Task: estimate the DFT (PBEsol) result for a (110) film of CdTe (about 9 Å thick).
Answer: VBM depth below vacuum 5.28 eV